DFT results

An O atom (bonded to 3 Ga; 2.72 Å from the defect) at interstitial H (charge -1; as a hydroxyl; nearest metals Ga at 2.4 Å, Ga at 2.7 Å, In at 2.7 Å, Ga at 2.9 Å and Ga at 3.6 Å) in amorphous In-Ga mixed oxide with a molar In-to-Ga ratio of 1:5 was studied in r²SCAN (remark: such values missed their lab check; a learned potential made the glass; metals trap two of the electrons, and in HSE06 such forms are almost never as stable as charge +1; includes a lasting rearrangement of the glass), where its ¹⁷O C_Q equals 5.85 MHz and its quadrupolar asymmetry equals 0.70.